Calculated properties

Rb2Pt3Se4 (Fmmm) by HSE06 hybrid DFT -> calculated least direct gap 2.04 eV
HfOsSi (P4/nmm) by r2SCAN meta-GGA -> density 13.11 g/cm³, energy above competing phases 228 meV/atom, cohesive energy 7.06 eV/atom, states at Fermi level 0.32 per eV per atom
LiMnCl$_3$ (P6$_3$22, hexagonal) by r2SCAN+U -> largest atomic moment 4.51 μB, magnetisation 0.00 T, lead of parallel spins over the best other order -22.5 meV per magnetic atom
Ba3Hf2SnO9 (P-3m1) by G0W0 with the Bethe-Salpeter equation (from r2SCAN) (remark: estimated for the indirect exciton, with the direct one at 6.05 eV) -> calculated optical gap by G0W0 and the Bethe-Salpeter equation 5.84 eV